Simulation summary

| formula | system | theory | remark | result |
|---|---|---|---|---|
| organosilica glass (SiCOH) with equimolar CH3 and Si (model composition Si22C22O33H66) | reaction Si-CH3 + H2O → Si-OH + CH4 of one molecule with one Si-CH3 bond, at one 1.84 Å bond picked as typical, with the attacked Si bonded to 3 O and 1 C, and the leaving C to 3 H and 1 Si at angles of 109°, 112° and 112° to the bond, at the transition state | r²SCAN+rVV10 | the glass is a bond-switching model | partial-Hessian imaginary frequency (remaining host atoms fixed) 1109 1/cm; r(Si_attacked–C_leaving) 2.19 Å; r(Si_attacked–O_molecule) 1.83 Å; internuclear distance r from the transferred H to the O of the attacking molecule 1.25 Å; distance of the transferred hydrogen atom from the leaving carbon atom 1.33 Å |
| amorphous SiO2 with one OH group to six Si (modelled as Si36O75H6) | reaction Si-OH + HF → Si-F + H2O of one molecule with one Si-OH bond, at one 1.61 Å bond picked as typical, with the attacked Si bonded to 4 O, and the leaving O to 1 H and 1 Si at an angle of 119° to the bond, at the transition state | r²SCAN+rVV10 | the glass is a bond-switching model; a higher saddle may lie on the way | partial-Hessian imaginary frequency (remaining host atoms fixed) 527 1/cm; r(Si_attacked–O_leaving) 1.77 Å; r(Si_attacked–F_molecule) 1.96 Å; internuclear distance r from the transferred H to the F of the attacking molecule 1.24 Å; distance of the transferred hydrogen atom from the leaving oxygen atom 1.14 Å |
| amorphous Si40C44H60 (SiC:H, [H] = 42 at.%) | reaction Si-Si + HF → Si-F + H-Si of one molecule with one Si-Si bond, at one 2.48 Å bond picked as typical, with the attacked Si bonded to 3 C and 1 Si, and the leaving Si to 3 C and 1 Si at angles of 99°, 107° and 110° to the bond, at the transition state | r²SCAN+rVV10 | the glass is a bond-switching model; other bonds change too; the highest of 2 saddles | partial-Hessian imaginary frequency (remaining host atoms fixed) 207 1/cm; r(Si_attacked···Si_leaving) 2.79 Å; r(Si_attacked–F_molecule) 2.85 Å; internuclear distance r from the transferred H to the F of the attacking molecule 1.10 Å; distance of the transferred hydrogen atom from the leaving silicon atom 1.88 Å |
| porous OSG (SiCOH) with CH3/Si = 2/3 (Si27C18O45H54 cell) | reaction Si-O + NH3 → Si-NH2 + H-O of one molecule with one Si-O bond, at one 1.62 Å bond picked as typical, with the attacked Si bonded to 3 O and 1 C, and the leaving O to 2 Si at an angle of 141° to the bond, at the transition state | r²SCAN+rVV10 | the glass is a bond-switching model | partial-Hessian imaginary frequency (remaining host atoms fixed) 468 1/cm; r(Si_attacked–O_leaving) 2.25 Å; r(Si_attacked–N_molecule) 1.85 Å; internuclear distance r from the transferred H to the N of the attacking molecule 1.17 Å; distance of the transferred hydrogen atom from the leaving oxygen atom 1.31 Å |
| amorphous phase of HfSiO4 | reaction Si-O + H2 → Si-H + H-O of one molecule with one Si-O bond, at one 1.62 Å bond picked for a low transition state, with the attacked Si bonded to 4 O, and the leaving O to 1 Si and 2 Hf at angles of 98° and 155° to the bond, at the transition state | r²SCAN+rVV10 | a learned potential made the glass; other bonds change too; the attacked bond doesn't fully break | partial-Hessian imaginary frequency (remaining host atoms fixed) 579 1/cm; r(Si_attacked–O_leaving) 1.65 Å; r(Si_attacked–H_mol) for the molecule's attacking atom 2.30 Å; H–H separation between the attacking and transferring atoms of the molecule 1.08 Å; distance of the transferred hydrogen atom from the leaving oxygen atom 1.15 Å |
| hydrogenated amorphous silicon carbon nitride (SiCN:H) with 39 at.% H (model composition Si36N22C28H54) | reaction Si-H + H2 → Si-H + H2 of one molecule with one Si-H bond, at one 1.5 Å bond picked as typical, with the attacked Si bonded to 1 H, 1 N and 2 C, and the leaving H to 1 Si, at the transition state | r²SCAN+rVV10 | the glass is a bond-switching model; other bonds change too | partial-Hessian imaginary frequency (remaining host atoms fixed) 1340 1/cm; r(Si_attacked–H_leaving) 1.81 Å; r(Si_attacked–H_mol) for the molecule's attacking atom 1.75 Å; H–H separation between the attacking and transferring atoms of the molecule 1.09 Å; distance d between the departing hydrogen and the hydrogen being transferred 1.02 Å |
| silicon oxycarbide (amorphous, 9 at% C, 0 at% H, model formula Si42C10O64) | reaction Si-O + HCl → Si-Cl + H-O of one molecule with one Si-O bond, at one 1.66 Å bond picked as typical, with the attacked Si bonded to 3 O and 1 C, and the leaving O to 2 Si at an angle of 129° to the bond, at the transition state | r²SCAN+rVV10 | the glass is a bond-switching model | partial-Hessian imaginary frequency (remaining host atoms fixed) 84 1/cm; r(Si_attacked–O_leaving) 1.89 Å; r(Si_attacked–Cl_molecule) 2.45 Å; internuclear distance r from the transferred H to the Cl of the attacking molecule 1.72 Å; distance of the transferred hydrogen atom from the leaving oxygen atom 1.04 Å |
| phosphosilicate glass (PSG) with P:Si = 1:8 (Si32P4O74 model) | reaction P-O + H2 → P-H + H-O of one molecule with one P-O bond, at one 1.55 Å bond picked for a low transition state, with the attacked P bonded to 4 O, and the leaving O to 1 P and 1 Si at an angle of 147° to the bond, at the transition state | r²SCAN+rVV10 | the glass is a bond-switching model; the highest of 2 saddles; the H passes by way of another atom; a higher saddle may lie on the way | partial-Hessian imaginary frequency (remaining host atoms fixed) 1373 1/cm; r(P_attacked–O_leaving) 1.55 Å; r(P_attacked–H_mol) for the molecule's attacking atom 1.93 Å; H–H separation between the attacking and transferring atoms of the molecule 1.14 Å; distance of the transferred hydrogen atom from the leaving oxygen atom 2.66 Å |